Computed values

## amorphous In-Ga oxide (In:Ga = 1:2), Ga atom (bonded to 5 O; 3.60 Å from the defect) at an O vacancy holding two H (charge +2; as one H on metal and a hydroxyl; the missing O was bonded to 4 Ga; nearest metals Ga at 1.8 Å, Ga at 2.0 Å, Ga at 2.2 Å, Ga at 2.2 Å and Ga at 3.3 Å)
r2SCAN results
remark: such values missed their lab check; a learned potential made the glass
⁷¹Ga QCC (C_Q): -22.8 MHz
quadrupolar asymmetry parameter η$_{Q}$: 0.52

## non-crystalline In–Ga–Zn oxide with [In]:[Ga]:[Zn] = 1:3:2, Ga atom (bonded to 5 O; 3.11 Å from the defect) at an O vacancy holding one H (charge +1; as H on metal; the missing O was bonded to 3 Ga; nearest metals Ga at 1.7 Å, Ga at 1.9 Å, Ga at 2.0 Å, Zn at 3.5 Å and Zn at 3.5 Å)
LAK on r²SCAN geometries results
remark: such values missed their lab check; a learned potential made the glass
⁷¹Ga QCC (C_Q): 31.8 MHz

## non-crystalline In–Ga–Zn oxide with [In]:[Ga]:[Zn] = 4:2:3, Ga atom (bonded to 4 O; 3.28 Å from the defect) at an O vacancy holding two H (charge 0; as two H on metals; the missing O was bonded to 3 In; nearest metals In at 1.9 Å, In at 2.2 Å, In at 2.3 Å, Zn at 2.9 Å and Zn at 3.2 Å)
HSE06 on r²SCAN geometries results
remark: such values missed their lab check; a learned potential made the glass; the sign means little, as η is near 1
⁷¹Ga QCC (C_Q): -17.8 MHz

## non-crystalline In–Ga–Zn oxide with [In]:[Ga]:[Zn] = 2:2:1, Ga atom (bonded to 4 O at 1.82 to 1.89 Å) (the lower in coupling of 2 such), defect-free, quenched sample 4
HSE06 on r²SCAN geometries results
remark: such values missed their lab check; a learned potential made the glass
⁷¹Ga QCC (C_Q): 10.2 MHz

## amorphous In-Ga-Zn oxide (In:Ga:Zn = 3:1:2), Ga atom (bonded to 4 O; 3.65 Å from the defect) at an O vacancy (charge +2; the missing O was bonded to 1 In, 1 Ga and 2 Zn; nearest metals Ga at 1.9 Å, In at 2.4 Å, Zn at 2.4 Å, Zn at 2.9 Å and Zn at 3.0 Å)
LAK on r²SCAN geometries results
remark: such values missed their lab check; a learned potential made the glass; includes a lasting rearrangement of the glass; the sign means little, as η is near 1
⁷¹Ga QCC (C_Q): 29.3 MHz

## amorphous InGaZnO$_{4}$ cooled from the melt at 270 K/ps, Ga atom (bonded to 4 O; 3.75 Å from the defect) at an O vacancy (charge +2; the missing O was bonded to 3 In and 1 Ga; nearest metals In at 2.0 Å, In at 2.2 Å, Ga at 2.8 Å, In at 2.8 Å and In at 3.5 Å)
r2SCAN results
remark: such values missed their lab check; a learned potential made the glass; the structure isn't a minimum in HSE06; includes a lasting rearrangement of the glass
⁷¹Ga QCC (C_Q): -8.8 MHz
quadrupolar asymmetry parameter η$_{Q}$: 0.68

## amorphous Ga2O3, Ga atom (bonded to 5 O at 1.87 to 2.13 Å), defect-free, quenched sample 4
LAK on r²SCAN geometries results
remark: such values missed their lab check; a learned potential made the glass
⁷¹Ga QCC (C_Q): -26.4 MHz

## non-crystalline In–Ga–Zn oxide with [In]:[Ga]:[Zn] = 2:1:2, Ga atom (bonded to 5 O at 1.80 to 2.20 Å), defect-free, quenched sample 2
r²SCAN with semicore states results
remark: such values missed their lab check; a learned potential made the glass; the sign means little, as η is near 1
⁷¹Ga QCC (C_Q): 29.1 MHz

## a-GaZnO (Ga:Zn = 1:5), Ga atom (with a share of the trapped electrons; neighbours O at 1.81, 1.87 and 1.90 Å; nearest metal Zn at 2.40 Å; 4.15 Å from the defect) at interstitial H (charge -1; as a hydroxyl; nearest metals Zn at 2.2 Å, Ga at 2.3 Å, Zn at 2.5 Å, Zn at 2.6 Å and Zn at 2.7 Å)
LAK on r²SCAN geometries results
remark: such values missed their lab check; a learned potential made the glass; metals trap two of the electrons, and in HSE06 such forms are almost never as stable as charge +1; includes a lasting rearrangement of the glass
⁷¹Ga QCC (C_Q): 21.9 MHz
quadrupolar asymmetry parameter η$_{Q}$: 0.76

## a-InGaO (In:Ga = 2:1), Ga atom (neighbours O at 1.77, 1.83, 1.87 and 1.91 Å; nearest metal In at 2.65 Å; 2.71 Å from the defect) at an O vacancy (charge +2; the missing O was bonded to 2 In and 2 Ga; nearest metals Ga at 2.2 Å, In at 2.6 Å, In at 2.7 Å, Ga at 2.7 Å and Ga at 3.4 Å)
HSE06 on r²SCAN geometries results
remark: such values missed their lab check; a learned potential made the glass
⁷¹Ga QCC (C_Q): -27.9 MHz
quadrupolar asymmetry parameter η$_{Q}$: 0.47

## non-crystalline In–Ga–Zn oxide with [In]:[Ga]:[Zn] = 2:3:1, Ga atom (bonded to 4 O; to 5 O without the defect; 2.46 Å from the defect) at an O vacancy holding two H (charge +2; as one H on metal and a hydroxyl; the missing O was bonded to 1 In and 2 Ga; nearest metals Ga at 2.0 Å, In at 2.0 Å, Ga at 2.5 Å, Zn at 3.5 Å and Ga at 3.5 Å)
HSE06 on r²SCAN geometries results
remark: such values missed their lab check; a learned potential made the glass
⁷¹Ga QCC (C_Q): 12.6 MHz

## amorphous In-Ga-Zn oxide (In:Ga:Zn = 4:1:1), Ga atom (bonded to 5 O at 1.93 to 2.00 Å), defect-free, quenched sample 1
r²SCAN with semicore states results
remark: such values missed their lab check; a learned potential made the glass
⁷¹Ga QCC (C_Q): 28.7 MHz